| Compound | Space group | Theory | Formation energy [eV per atom] |
|---|---|---|---|
| ordered In0.2Ga0.8P0.4Sb0.6 | Imm2 | PBEsol | -0.15 |